Computed values

r2SCAN gives Sm2TiO5 (space group Pnma, orthorhombic) an average on-site IFC (Sm) of 216 N/m, an average on-site IFC (Ti) of 475 N/m and an average on-site IFC (O) of 192 N/m. r2SCAN+rVV10 predicts that BaAgAuSnSe4 (space group C2, monoclinic) has an average on-site IFC (Ag) of 63 N/m, an average on-site IFC (Ba) of 46 N/m, an average on-site IFC (Au) of 99 N/m, an average on-site IFC (Sn) of 193 N/m and an average on-site IFC (Se) of 107 N/m. r2SCAN gives CeTi2O6 (space group C2/c) an average on-site IFC (Ce) of 204 N/m, an average on-site IFC (Ti) of 327 N/m and an average on-site IFC (O) of 187 N/m. r2SCAN predicts that cubic Hf3N4 has an average on-site IFC (Hf) of 307 N/m and an average on-site IFC (N) of 234 N/m. r2SCAN+U gives Zn2Cr3O8 (space group P6_3mc, hexagonal) an average on-site IFC (Zn) of 151 N/m, an average on-site IFC (Cr) of 385 N/m and an average on-site IFC (O) of 224 N/m. r2SCAN gives HfZrO4 (space group P-4m2, tetragonal) an average on-site IFC (Hf) of 331 N/m, an average on-site IFC (Zr) of 329 N/m and an average on-site IFC (O) of 224 N/m. r2SCAN+rVV10 gives BaAu2SnS4 (space group I222, orthorhombic) an average on-site IFC (Ba) of 45 N/m, an average on-site IFC (Au) of 118 N/m, an average on-site IFC (Sn) of 221 N/m and an average on-site IFC (S) of 131 N/m. r2SCAN gives Zr3Fe (space group C2/m, monoclinic) an average on-site IFC (Zr) of 102 N/m and an average on-site IFC (Fe) of 92 N/m.